NbW (Fd-3m), -1% uniaxial strain along [001] by r²SCAN -> lowest optical phonon at the zone centre (negative if imaginary) 170.9 cm⁻¹
Ge2 O8 Sn1 Zr1 (Imm2) by PBEsol -> calculated band gap 1.59 eV
Mo1 Nb1 S8 Ta2 (Pmm2) by r²SCAN+rVV10 -> formation energy -1.22 eV per atom
KLaZr2O6 (P4/mmm) by PBEsol (remark: doubtful: two programs disagree under PBEsol) -> hole mass (harmonic mean over directions) 1.341 m_e
In2Ga3As2Sb3 (Imm2) by PBEsol -> bulk modulus 53 GPa
Au1 Cs3 I2 (I4/mmm) by LDA -> elastic Debye temperature 94.84 K
Al1 In1 Mg1 O4 (R3m), [0001] axis strained uniaxially by +2% by MS0 -> volume 11.3 Å³ per atom
ordered WTiS3.5Se0.5 (P3m1) by LDA -> density of states within about 0.4 eV of the Fermi level 0.293 states/eV per atom
La1 Lu1 O6 Si1 Zn1 (R3) by SevenNet-0 (machine-learned potential) -> volume 11.3 Å³ per atom
NaICl2 (R-3m) by HSE06 -> density 2.857 g/cm³, mean distance to the nearest neighbour 2.727 Å, lattice constant a 5.654 Å, lattice constant c 13.90 Å, mean distance from the Na site to its 14 nearest neighbours 3.748 Å
Al2 B6 Zn1 (P6/mmm) by PET-OMat-S (machine-learned potential) (remark: without LO-TO splitting) -> highest zone-center phonon 919 cm⁻¹
La1 Pt2 Y1 (Amm2) by PBEsol (remark: without LO-TO splitting) -> highest zone-center phonon 154 cm⁻¹